First-principles data

tetragonal CsPb2Br5 [I4/mcm], Se on Br's site by the study of a defect (r2SCAN+rVV10, against HSE06's band edges) -> defect formation enthalpy at mid-gap EF under the growth conditions most favourable to the defect 0.27 eV
Pt2Na2O3 [P41212], N_O by the study of a defect (r2SCAN, against HSE06's band edges, with one trapped carrier's self-interaction removed) -> defect formation enthalpy at mid-gap EF under the growth conditions most favourable to the defect 0.18 eV, acceptor-related emission peak energy 1.57 eV, defect capture barrier Eb (classical) 1.75 eV
Be3Te2I2 [P-4m2], Li on Be's site by the study of a defect (r2SCAN+rVV10, against HSE06's band edges) -> defect formation enthalpy at mid-gap EF under the growth conditions most favourable to the defect 0.64 eV
K2BeO2 [P21/c], N on O's site by the study of a defect (r2SCAN+rVV10, against HSE06's band edges) -> defect formation enthalpy at mid-gap EF under the growth conditions most favourable to the defect 2.60 eV